gas-phase reaction As(SiMe3)Cl2 → AsCl2 + SiMe3 by PBE0-D3(BJ) -> d(As-Si) to the leaving ligand in the reactant 2.411 angstrom, total Wiberg-Mayer bond order to the dissociating ligand 0.86, relaxed force constant of the breaking bond 143 N/m, QTAIM charge of the leaving ligand in the reactant 0.57 e, electronic dissociation energy to frozen fragments 269 kJ/mol